We ran r²SCAN shifted to the HSE06 gap on MgO₆Ra₂U in Fm-3m and found that its onset of direct absorption at 10 per μm is 4.75 eV, its direct absorption at 589 nm is 0.00 per μm and its efficiency of an ideal solar cell 0.5 μm thick by direct absorption is 0.1 %. We ran DFT-r2SCAN on the 193Ir Mössbauer effect in CuGeIrS<sub>4</sub> in Imma and found that its isomer shift against Ir metal (Ir) is -0.67 mm/s. When Na3Ni2SnO6 in P-1 is calculated with DFT-HSE06, the sizes of the largest moments within atomic spheres (Ni) is 1.70 μB and the sizes of the largest moments within atomic spheres (O) is 0.13 μB. When CsRb<sub>2</sub>Np<sub>3</sub>S<sub>8</sub> in R3m is calculated with DFT-HSE06, the computed least direct gap is 1.46 eV.